Calculated properties

* α-cristobalite SiO$_{2}$(101) surface with 4.9 single silanol groups per nm², band of the Hf-Cl stretch of Cl bonded to Hf (the higher in wavenumber of 2 such; one mode per cell) at the reacting site after the step Si-O-H* + HfCl4 → Si-O-HfCl3* + HCl (earlier: SiCl4 binds at O-H and loses Cl as HCl, then H2O replaces the grafted group's Cl with OH, releasing HCl (three times)), 1.6 nm² cell: rev-vdW-DF2 (remark: not checked against measurements; the product may have lower forms; less sure, as it couples to atoms that were held) infrared band strength per cell for out-of-plane polarisation 37 km/mol